| compound | space group | case | experimental value | method | remark | result |
|---|---|---|---|---|---|---|
| K₃BiTe₄ | I-43m | on the lattice of K3SbTe4 | - | vdW-DF-C09 | - | calculated band gap 0.00 eV |
| CsK₂InCl₆ | R-3 | - | - | DFT-HSE06 | - | calculated band gap 5.23 eV |
| KNaCdSe₂ | I-4m2 | - | - | DFT (LDA) | doubtful | mean electronic relative permittivity 5.871; long-wavelength refractive index (mean over directions) 2.423 |
| LuInC₃N₆ | R3c | - | - | DFT-r2SCAN | - | volume 14.7 Å³/atom |
| TiGe | P-6m2 | on the lattice of SnGe | - | DFT (LDA) | - | density of states within about 0.2 eV of the Fermi level 1.322 states/eV per atom; spin polarisation near the Fermi level 23.51 %; largest spin moment on one atom 0.251 μB |
| sinoite (disilicon dinitride oxide) | - | - | shear modulus = 92 GPa (ceramic, hot-pressed), Young's modulus = 220 GPa (ceramic, hot-pressed), Poisson's ratio = 0.2 (ceramic, extrapolated to zero porosity, MgO additive, ultrasonic phase comparison) | PET-OMAD-S (machine-learned potential) | - | shear modulus (Hill average) 95.52 GPa; Young's modulus (Hill average) 228.8 GPa; Poisson's ratio (Hill average) 0.198; longitudinal speed of sound in a polycrystal 9.562 km/s; transverse speed of sound in a polycrystal 5.868 km/s; elastic Debye temperature 842.4 K |
| Nb₄C₃N | P4/mmm | - | - | DFT-r2SCAN | - | density 7.867 g/cm³; mean distance to the nearest neighbour 2.225 Å; lattice constant a 3.154 Å; lattice constant c 8.950 Å; mean distance from the Nb site to its 6 nearest neighbours 2.232 Å |
| Cd5HgSTe5 | P3m1 | - | - | DFT-r2SCAN | without LO-TO splitting | highest zone-center phonon frequency 269 cm-1 |